Simulation summary

- D03 Cu$_3$Al, substitutional Hf on the Al site (HfAl), 1 in 8: PBEsol ΔE$_{sub}$ 1.0 eV
- zincblende MgSe, substitutional Mn on the Mg site (MnMg), 1 in 27: PET-OMat-S (machine-learned potential) ΔE$_{sub}$ 1.7 eV
- chalcostibite CuSbS$_2$, substitutional Ag on the Sb site (AgSb), 1 in 8: r2SCAN+D3(BJ)+SOC (remark: doubtful: it includes the strain energy of another functional's geometry) ΔE$_{sub}$ 1.0 eV
- MgBeSn$_2$As$_4$ (magnesium beryllium tin arsenide) (I-4), substitutional Sr on the Mg site (SrMg), 1 in 4: MACE-MPA-0 (machine-learned potential) ΔE$_{sub}$ 0.2 eV
- Mo$_2$V$_2$Se$_7$Te (Cm), substitutional Cr on the vanadium site ($\mathrm{Cr_{V}}$) (next to 4 Se and 2 Te), 1 in 4: PET-OMat-S (machine-learned potential) (remark: doubtful: it includes the strain energy of another functional's geometry) ΔE$_{sub}$ 0.5 eV
- In$_8$N$_3$As$_5$ (I-4m2), substitutional Se on the As site (SeAs) (site 1 of 2), 1 in 10: r2SCAN+SOC (remark: doubtful: it includes the strain energy of another functional's geometry) ΔE$_{sub}$ -0.9 eV
- Ag$_3$AsS$_4$ (Pmn2$_1$), substitutional vanadium on the Ag site (site 2 of 2), 1 in 12: r2SCAN+rVV10 (remark: doubtful: it includes the strain energy of another functional's geometry) ΔE$_{sub}$ -1.6 eV
- wolframite-type InVO$_4$, substitutional Cd on the vanadium site ($\mathrm{Cd_{V}}$), 1 in 4: r²SCAN ΔE$_{sub}$ 10.3 eV